Computed values

We ran r2SCAN meta-GGA on zinc hexafluorostannate [#148] and found that its density ρ is 4.66 g/cm3, its signed distance to the hull of all other phases (positive above) is -78 meV atom⁻¹ and its cohesive energy Ec is 3.94 eV per atom. When CdICl [#33] is calculated with r2SCAN meta-GGA, the density ρ is 4.00 g/cm3, the signed distance to the hull of all other phases (positive above) is 59 meV atom⁻¹ and the cohesive energy Ec is 2.20 eV per atom. When TiIn [#123] is calculated with r2SCAN meta-GGA, the density ρ is 7.13 g/cm3 and the cohesive energy Ec is 3.80 eV per atom. Experimentally, CoAs3 (Im-3) has a density of 6.73 g/cm³ (skutterudite). When skutterudite CoAs3 [Im-3] is calculated with r2SCAN meta-GGA, the density ρ is 6.83 g/cm3, the signed distance to the hull of all other phases (positive above) is -77 meV atom⁻¹ and the cohesive energy Ec is 3.62 eV per atom. When Hg₂W₂TeSe₃ [#156] is calculated with r2SCAN+rVV10, the density ρ is 10.13 g/cm3, the signed distance to the hull of all other phases (positive above) is 58 meV atom⁻¹ and the cohesive energy Ec is 3.94 eV per atom. When W₃SiP₂ [#38] is calculated with r2SCAN meta-GGA, the density ρ is 12.13 g/cm3, the signed distance to the hull of all other phases (positive above) is 57 meV atom⁻¹, the cohesive energy Ec is 6.20 eV per atom and the DOS at EF is 0.46 per eV per atom. We ran r2SCAN+D4 on CuNbCl₆ [#143] and found that its density ρ is 3.11 g/cm3. When KCuZrSe3 [Cmcm] is calculated with r2SCAN+rVV10, the density ρ is 5.03 g/cm3 and the cohesive energy Ec is 4.51 eV per atom. We ran r2SCAN meta-GGA on LuPt2CdSb2 [P-4m2] and found that its density ρ is 11.30 g/cm3, its cohesive energy Ec is 4.48 eV per atom and its DOS at EF is 0.318 per eV per atom. When ThOSe (P4/nmm) is measured, the density is 9.61 g/cm³ (PbFCl type, directly measured density). We ran r2SCAN meta-GGA on thorium oxyselenide [#129] and found that its density ρ is 9.42 g/cm3, its signed distance to the hull of all other phases (positive above) is -98 meV atom⁻¹ and its cohesive energy Ec is 6.99 eV per atom. When mercuric iodate [#143] is calculated with DFT (PBEsol), the density ρ is 6.49 g/cm3. We ran r2SCAN+rVV10 on LaRhSe [#216] and found that its density ρ is 7.80 g/cm3, its signed distance to the hull of all other phases (positive above) is 278 meV atom⁻¹ and its cohesive energy Ec is 5.52 eV per atom. We ran r2SCAN+rVV10 on TcRhSb2 [Pmn21] and found that its density ρ is 9.99 g/cm3, its signed distance to the hull of all other phases (positive above) is 112 meV atom⁻¹, its cohesive energy Ec is 4.79 eV per atom and its DOS at EF is 0.18 per eV per atom. In experiments on CdGeO3 (diopside type, C2/c), the density is 5.7 g/cm³ (direct density measurement). When ilmenite-type cadmium metagermanate is calculated with rev-vdW-DF2, the density ρ is 6.70 g/cm3 and the signed distance to the hull of all other phases (positive above) is 6 meV atom⁻¹. When Cu₂BeZn [#123] is calculated with DFT (PBE), the density ρ is 7.36 g/cm3, the signed distance to the hull of all other phases (positive above) is 11 meV atom⁻¹, the cohesive energy Ec is 3.07 eV per atom and the DOS at EF is 0.25 per eV per atom. We ran r2SCAN+rVV10 on CsAuS [Cmcm] and found that its density ρ is 6.21 g/cm3, its signed distance to the hull of all other phases (positive above) is -37 meV atom⁻¹ and its cohesive energy Ec is 3.45 eV per atom.